Calculated properties

Mn₈Ge (#139)
functional: r2SCAN meta-GGA
elastic shear modulus: 51 GPa
Young modulus: 126 GPa

Cu₂NiF₈ (#60)
functional: r2SCAN+U
bulk elastic modulus: 97 GPa

Sc₂Be₂C₂S (#194)
functional: r2SCAN meta-GGA
bulk elastic modulus: 153 GPa

MnCuZnP₂ (#1)
functional: r2SCAN+rVV10
formation energy per atom: -0.3 eV per atom

CdAlSbSe (Cc), light: sun, lifetime: 1, gap: HSE06, bands: semilocal
functional: HSE06, with r2SCAN's spin-orbit correction
calculated absorber band gap in the cell: 1.48 eV

BiHfTaO₆ (#33)
functional: HSE06 hybrid DFT
formation energy per atom: -2.7 eV per atom

LaHfFe₂ (#139)
functional: r2SCAN meta-GGA
formation energy per atom: 0.1 eV per atom

Rb₃Cu₂Br₃Cl₆ (#167)
functional: r2SCAN meta-GGA
formation energy per atom: -1.2 eV per atom

Ag3PdGaO4 (P21/m)
functional: r2SCAN meta-GGA
remark: the magnetic order is undecided
net spin moment: 0.0 μB per atom

Sr₂TiVN₄ (#99), double counting: fixed, bands: r2scan, kelvin: 600
functional: r2SCAN+DMFT at 600 K with a fixed double counting, paramagnetic
DMFT bandgap E_g in the PM phase: 0.0 eV
largest long-lived local moment along one axis in paramagnetic DMFT: 0.84 μ_B
max. local √⟨m_z²⟩ (DMFT): 1.69 μ_B

PI₃ (phosphorus triiodide) (#173)
functional: r2SCAN+rVV10
formation energy per atom: -0.1 eV per atom
experiment: formation enthalpy = -10.9 kcal/mol (hexagonal, 298 K)

SrMnGeO5 (P-3m1)
functional: r2SCAN+U
max. atomic moment: 2.49 μ_B
saturation magnetic polarisation J_s: 0.00 T
FM stabilisation energy against the most favourable competing order: -82 meV per magnetic atom

Mn5FeGe3 (P63/mcm), (10-10) surface
functional: r2SCAN meta-GGA
γ_surf: 1.1 J/m^2

Ba₂GeSiP₄ (#2)
functional: r2SCAN meta-GGA
formation energy per atom: -0.7 eV per atom

ZrTiO₃ (#9)
functional: r2SCAN+U
remark: the magnetic order is undecided
net spin moment: 0.1 μB per atom

Sc₆Rh₈Ir₈Ge₇ (#225)
functional: r2SCAN meta-GGA
bulk elastic modulus: 205 GPa

Mg₃BiAs₂P (#12)
functional: r2SCAN+rVV10
net spin moment: 0.0 μB per atom

CuScF6 (Cm)
functional: r2SCAN+U
formation energy per atom: -2.9 eV per atom

2H-niobium disulfide
functional: r2SCAN+rVV10
elastic shear modulus: 33 GPa
Young modulus: 81 GPa

Li₂Si₂O₅·10H₂O (#9)
functional: r2SCAN+rVV10
bulk elastic modulus: 23 GPa

AgCu₂SbO₄ (#15)
functional: r2SCAN+rVV10
net spin moment: 0.0 μB per atom

Au₅Ge₃F (#189)
functional: r2SCAN meta-GGA
calculated band-gap energy: 0.0 eV

K₃MnO₃ (#14)
functional: r2SCAN meta-GGA
elastic shear modulus: 19 GPa
Young modulus: 50 GPa

Cu₈Cr₄Ge₃O₁₆ (#10)
functional: r2SCAN+U
atomic volume: 11 A^3/atom

GaSiO2 (R-3m)
functional: r2SCAN meta-GGA
formation energy per atom: -1.9 eV per atom

Cr₂Ge (#59)
functional: r2SCAN meta-GGA
crystallographic density D_x: 6.51 g/cm³
E_coh per atom: 3.63 eV per atom
total DOS at the Fermi energy: 0.717 per eV per atom

Ag3Mn(NO3)F6 (P1), start: HSE06
functional: G0W0@HSE06
G₀W₀(HSE06) fundamental gap: 4.35 eV
minimum spin-conserving direct band gap (HSE06+G0W0): 4.56 eV
exchange splitting of the conduction band minimum from G0W0 on top of HSE06: 0.75 eV
energy separation between spin-up and spin-down valence band maxima from one-shot GW on HSE06: 0.00 eV

CdZn₄Te₅ (#160)
functional: HSE06+D3
atomic volume: 29 A^3/atom

Sm₄Lu₂O₉ (#12)
functional: r2SCANh
formation energy per atom: -3.8 eV per atom

Ag₂InGe (#11), no spin
functional: r2SCAN meta-GGA
formation energy per atom: 0.0 eV per atom

Ni3Pt2Cu3 (R-3m)
functional: r2SCAN meta-GGA
crystallographic density D_x: 12.90 g/cm³
energy relative to competing phases: 38 meV per atom
E_coh per atom: 4.71 eV per atom
total DOS at the Fermi energy: 0.78 per eV per atom

scheelite-type strontium molybdate
functional: HSE06 hybrid DFT
calculated smallest direct band-gap energy E_g,dir: 5.25 eV